- cubic boron nitride, Mn substituting for B (Mn_{B}), charge -1, spin 5/2, about Td symmetry, nucleus: B with 4 N at 1.56 to 1.57 Å, 4.42 Å from the atom with the most spin, mean of 12 alike: PBEsol on HSE06 geometries a_iso(¹¹B) 0.05 MHz, ¹¹B anisotropic hyperfine constant b (A∥ = a + 2b) 0.26 MHz, boron-11 quadrupole coupling constant (QCC) -0.13 MHz, integrated spin magnetization in the atom's Voronoi volume 0.002 electrons